First-principles data

formula & system & method & remark & core-level Ir 4f7/2 binding energy (from the Fermi level, calibrated to one measured line) [eV] & core-level Ir 4f7/2 binding-energy shift (relative to the substrate's own line) [eV] & initial-state part of the Ir 4f7/2 shift (relative to the substrate's own line) [eV] & final-state (screening) part of the Ir 4f7/2 shift (relative to the substrate's own line) [eV] \\
\hline
Ir(111) (clean surface) & surface Ir atom (bonded to 9 Ir, and to Cl and W of the adsorbate; 0.1 Å above the adsorbate-free surface's top heavy atom; one of 2 alike) beside the adsorbed product of the step WCl4* → WCl3* + Cl* (earlier: WCl5 dissociates at its bond to Cl), adsorbate coverage of 0.98 per nm² & r2SCAN ΔSCF on r2SCAN+rVV10 geometries & its lab check passed, but had no case like this; the product may have lower forms & 60.52 & -0.29 & -0.33 & 0.04 \\